First-principles data

Zn2TeS (space group Cm)
functional: r2SCAN+rVV10
net magnetic moment: 0.00 μB/atom

Sn2MoO6 (space group P42/mnm)
functional: HSEsol
theoretical band gap: 1.81 eV